formula	symmetry	system	theory	longest distance from Zr to its first shell of neighbours [Å]	strain normal to the (010) plane [%]
ordered Zr0.25Ti0.75Si0.5Ge0.5	#6	under biaxial strain of +0.8% in the (010) plane	DFT-r2SCAN	3.010	-0.531